Crystal  Space group  Functional  Theoretical band-gap energy [eV]
Sc4Sb2AsTe  Cmmm, #65  LDA  0.00